1. LiNbO3-type FeScO3 [R3c]: r2SCAN+U, at 0 K, by one route spontaneous polarisation 103.6 μC/cm²
2. rhombohedral NiMnS₂ [R3m]: r2SCAN+rVV10, at 0 K, by one route spontaneous polarisation 43.2 μC/cm²
3. orthorhombic NaYTc₂O₆ [Pmc2₁]: r2SCAN, at 0 K, by one route spontaneous polarisation 17.6 μC/cm²
4. rhombohedral MnTiO₃ [R3c]: r2SCAN+rVV10, at 0 K, by one route spontaneous polarisation 95.6 μC/cm²